Mg5ZnO6 [C2/m], -1.5% biaxial strain in the (010) plane; PBE; longest O bond length in the first coordination shell: 2.156 Å; perpendicular strain ε$_{⊥}$ along the (010) normal: 0.765 %